Simulation summary

Task: estimate the r²SCAN + SOC result for BaB₂S₄ in R-3c.
Answer: valence spin splitting 0.00 meV, valence spin splitting coefficient α 0.00 eV Å, conduction spin splitting 0.00 meV and conduction spin splitting coefficient α 0.00 eV Å